LiAuC2 (P-6m2, no. 187) by HSE06 => lattice constant a 3.844 Å, unit cell dimension c 5.208 Å, crystallographic density Dx 5.680 g/cc, average nearest-neighbor distance 1.690 Å, shortest interatomic distance 1.235 Å
Fe3Ni3Pt8In2 (Fmm2, no. 42) by PBEsol => formation enthalpy -0.24 eV atom⁻¹
palmierite-type Ba3Nb2O8 (R-3m, no. 166), Rh substituting for Nb, on 1 of 4 sublattice sites by HSE12 (remark: doubtful) => calculated largest energy gap near the Fermi level 3.158 eV
Zr3PdPtNiAl3 (P-6) by PBEsol (remark: doubtful: the cell and its end members may not have kept one structure) => formation energy referenced to the P-62m phases of Zr3Pt2NiAl3 and Zr3Pd2NiAl3 -1.153 meV atom⁻¹
Mg2Y2Ag3Au (I4mm, no. 107) by PBEsol => compression modulus 73 GPa
FeCoPt (I4mm, no. 107), (100) face, 4.0-Å-thick slab by r2SCAN => density of states within about 0.2 eV of the Fermi energy 0.630 states/eV per atom, spin polarisation in the vicinity of the Fermi level -56.15 %, largest on-site spin moment 3.129 μ_B
SrCuS2 (Cmcm) by r2SCAN => lattice constant a 4.149 Å, b 19.40 Å, unit cell dimension c 4.582 Å, crystallographic density Dx 3.877 g/cc, average nearest-neighbor distance 2.417 Å, shortest interatomic distance 2.220 Å
Cu4Zn5 (I4/mmm, no. 139) by r2SCAN+D4 (remark: doubtful: it includes the strain energy of another functional's geometry) => formation enthalpy -0.08 eV atom⁻¹
Hf5In (P-62m), (10-10) surface, 9.4 Å film by HSE06 => calculated E_gap 0.00 eV
LaAuSn (F-43m, no. 216), (110) face, 12.2-Å-thick slab by r2SCAN+D3(BJ) => calculated E_gap 0.00 eV
CoPt2Cu2 (R3m), (11-20) surface, 8.0 Å film by PBEsol => density of states within about 0.2 eV of the Fermi energy 0.890 states/eV per atom, spin polarisation in the vicinity of the Fermi level -46.08 %, largest on-site spin moment 1.982 μ_B
HgZn3STe3 (P3m1), neutral Zn vacancy (next to 3 S and 1 Te), 32-atom cell, from the pure elements by PET-OMat-S (machine-learned potential) => ΔEf 1.61 eV
La2NiAu2 (C2/m, no. 12), (010) face, 8.0-Å-thick slab by r2SCAN => γ_surf 1.10 J m-2
V6PtGa (Pm-3), Al substituting for Ga, 1 in 4 by r2SCAN => substitution energy E_sub 0.10 eV
BaMg2InGa (I4mm, no. 107) by r2SCAN => lattice constant a 4.794 Å, unit cell dimension c 12.11 Å
RuB2 (Pmmn), (100) surface, 10.0 Å film by r2SCAN => vacuum work function 5.00 eV